Simulation summary

AsH3 on a Ge–Ge dimer of Si(100) at −1% strain by CCSD(T) embedded in MP2 => binding energy of the intact molecule 0.647 eV, barrier to moving the hydrogen 0.571 eV, binding energy of the split molecule 2.35 eV, energy released on splitting 1.71 eV
strained Si(100) (ε = +2%) with (CH3)(SiH3)PH adsorbed at a Si–Ge surface dimer by CCSD(T) embedded in MP2 => binding energy of the intact molecule 1.48 eV, barrier to moving the hydrogen 0.689 eV, binding energy of the split molecule 2.56 eV, energy released on splitting 1.08 eV
SiH3AsH2/Ge(100) (Ge–Ge dimer site) by PySCF (PBE0-D3) => binding energy of the intact molecule 0.975 eV, barrier to moving the hydrogen 0.434 eV, binding energy of the split molecule 2.53 eV, energy released on splitting 1.56 eV
strained Ge(100) (ε = −1%) with AsH3 adsorbed at a Ge–Si surface dimer by PySCF (PBE0-D3) => binding energy of the intact molecule 0.636 eV, barrier to moving the hydrogen 0.347 eV, binding energy of the split molecule 2.63 eV, energy released on splitting 2.00 eV
SiH3OH/Ge(100) (Ge–Ge dimer site) by CCSD(T) embedded in MP2 => binding energy of the intact molecule 0.571 eV, barrier to moving the hydrogen 0.429 eV, binding energy of the split molecule 2.11 eV, energy released on splitting 1.54 eV
SiH3OH at a Ge dimer site on −1%-strained Si(100) by CCSD(T) embedded in MP2 => binding energy of the intact molecule 0.611 eV, barrier to moving the hydrogen 0.486 eV, binding energy of the split molecule 2.18 eV, energy released on splitting 1.57 eV
CH3SH bound to a mixed Si–Ge dimer on the germanium (100) surface at an applied strain of +3% by Serenity (CCSD(T)-in-PBE projector embedding) => binding energy of the intact molecule 0.931 eV, barrier to moving the hydrogen 0.114 eV, binding energy of the split molecule 2.85 eV, energy released on splitting 1.92 eV
CH3NH2 on a Ge–Si dimer of Si(100) at −1% strain by CCSD(T) embedded in MP2 => binding energy of the intact molecule 1.23 eV, barrier to moving the hydrogen 0.961 eV, binding energy of the split molecule 2.03 eV, energy released on splitting 0.800 eV
strained Si(100) (ε = −1%) with (CH3)(SiH3)NH adsorbed at a Si–Ge surface dimer by CCSD(T) embedded in MP2 => binding energy of the intact molecule 1.49 eV, barrier to moving the hydrogen 0.779 eV, binding energy of the split molecule 2.58 eV, energy released on splitting 1.09 eV
CH3SH at a Ge dimer site on +1%-strained Si(100) by CCSD(T) embedded in MP2 => binding energy of the intact molecule 0.861 eV, barrier to moving the hydrogen 0.268 eV, binding energy of the split molecule 2.39 eV, energy released on splitting 1.53 eV
CF3AsH2 on a Ge–Ge dimer of Si(100) at −2% strain by PySCF (PBE-D3) => binding energy of the intact molecule 0.579 eV, barrier to moving the hydrogen 0.370 eV, binding energy of the split molecule 2.15 eV, energy released on splitting 1.57 eV
H2O/Si(100) (Si–Si dimer site, strain ε = +1%) by PySCF (PBE-D3) => binding energy of the intact molecule 0.659 eV, barrier to moving the hydrogen 0.0833 eV, binding energy of the split molecule 2.64 eV, energy released on splitting 1.98 eV
(CH3)2PH adsorbed on a Ge–Ge dimer of the Si(100) surface by Serenity (CCSD(T)-in-PBE projector embedding) => binding energy of the intact molecule 1.55 eV, barrier to moving the hydrogen 0.976 eV, binding energy of the split molecule 2.50 eV, energy released on splitting 0.952 eV